crystal & symmetry & method & remark & highest Γ-point phonon frequency [cm-1] \\
\hline
CsCdClBr2 & P21/m & r²SCAN+D3(BJ)-ATM & without LO-TO splitting & 256 \\